First-principles data

compound & system & method & remark & In 3d chemical shift in binding energy, referenced to the average of all In sites in the defect-free film [eV] \\
\hline
a-InGaZnO4 (low density, 5.24 g/cc) & In atom (with a share of the trapped electrons; neighbours O at 2.13, 2.22 and 2.32 Å; nearest metal Zn at 2.65 Å; 1.7 Å from the defect) at an O vacancy (charge 0; the missing O was bonded to 1 In and 2 Zn; nearest metals In at 1.7 Å, Zn at 1.7 Å, Zn at 2.9 Å, Ga at 3.1 Å and Ga at 3.3 Å) & HSE06 ΔSCF on r2SCAN geometries & not checked against measurements; a learned potential made the glass & -0.27 \\